Calculated properties

According to r²SCAN+rVV10, ordered W0.875Mo0.125Se2 in No. 187 has an electron density of states mass of 1.7 m_e, an effective density of conduction states at 300 K of 5.5e+19 per cm³, a distance to the next conduction band of 0.03 eV, a hole mass of 0.86 m_e, a hole density of states mass of 0.86 m_e and an effective density of valence states at 300 K of 2e+19 per cm³.

According to r²SCAN+rVV10, CaY2Te4 in No. 10 has an electron density of states mass of 0.57 m_e, an effective density of conduction states at 300 K of 1.1e+19 per cm³, a distance to the next conduction band of 1.21 eV, a hole mass of 0.55 m_e, a hole density of states mass of 0.72 m_e and an effective density of valence states at 300 K of 1.5e+19 per cm³.

According to r²SCAN+rVV10, K4FeP2S8 in P-1 has an electron density of states mass of 2.7 m_e, an effective density of conduction states at 300 K of 1.1e+20 per cm³, a distance to the next conduction band of its spin of 0.76 eV, a distance to the conduction bottom of the other spin of 0.54 eV, a hole mass of 12 m_e and a hole density of states mass of 6.5 m_e.

According to r²SCAN+U+rVV10, CoGa2Br6Cl2 in C2/m has an electron density of states mass of 23 m_e, an effective density of conduction states at 300 K of 2.7e+21 per cm³, a distance to the next conduction band of its spin of 0.34 eV, a hole mass of 3.3 m_e, a hole density of states mass of 3.3 m_e and an effective density of valence states at 300 K of 1.5e+20 per cm³.

At the DFT-r2SCAN level, AcAgOSe in No. 129 shows an electron density of states mass of 0.23 m_e, an effective density of conduction states at 300 K of 2.8e+18 per cm³, a distance to the next conduction band of 1.64 eV, a hole mass of 0.72 m_e, a hole density of states mass of 1.5 m_e and an effective density of valence states at 300 K of 4.7e+19 per cm³.

According to r²SCAN+U, V7(PO4)6 in P-1 has an electron density of states mass of 12 m_e, an effective density of conduction states at 300 K of 1.1e+21 per cm³, a distance to the next conduction band of its spin of 0.01 eV, a hole density of states mass of 14 m_e, an effective density of valence states at 300 K of 1.3e+21 per cm³ and a distance to the next valence band of its spin of 0.04 eV.

At the DFT-r2SCAN level, NaH2AsO4·H2O in No. 19 shows an electron density of states mass of 0.52 m_e, an effective density of conduction states at 300 K of 9.4e+18 per cm³, a distance to the next conduction band of 1.18 eV, a hole mass of 22 m_e, a hole density of states mass of 21 m_e and an effective density of valence states at 300 K of 2.4e+21 per cm³.

According to r²SCAN+rVV10, Ba2MnHfSe5 in No. 36 has an electron density of states mass of 0.79 m_e, an effective density of conduction states at 300 K of 1.8e+19 per cm³, a distance to the next conduction band of its spin of 0.22 eV, a hole mass of 3.9 m_e, a hole density of states mass of 4.6 m_e and an effective density of valence states at 300 K of 2.5e+20 per cm³.

At the DFT-r2SCAN level, BaSc2F8 in No. 12 shows an electron density of states mass of 11 m_e, an effective density of conduction states at 300 K of 9.7e+20 per cm³, a distance to the next conduction band of 0.02 eV, a hole mass of 16 m_e, a hole density of states mass of 17 m_e and an effective density of valence states at 300 K of 1.8e+21 per cm³.

According to r²SCAN+U, BiFeO3 in C2/m has an electron density of states mass of 6.1 m_e, an effective density of conduction states at 300 K of 3.8e+20 per cm³, a distance to the next conduction band of its spin of 0.05 eV, a hole mass of 1.8 m_e, a hole density of states mass of 2.4 m_e and an effective density of valence states at 300 K of 9.2e+19 per cm³.

According to DFT-r2SCAN, Ag4TiS5 in No. 79 has an electron density of states mass of 0.94 m_e, an effective density of conduction states at 300 K of 2.3e+19 per cm³, a distance to the next conduction band of 1.28 eV, a hole mass of 0.58 m_e, a hole density of states mass of 2.9 m_e and an effective density of valence states at 300 K of 1.2e+20 per cm³.

According to DFT-r2SCAN, RbK2AcF6 in C2/m has an electron density of states mass of 0.58 m_e, an effective density of conduction states at 300 K of 1.1e+19 per cm³, a distance to the next conduction band of 2.13 eV, a hole mass of 21 m_e, a hole density of states mass of 17 m_e and an effective density of valence states at 300 K of 1.7e+21 per cm³.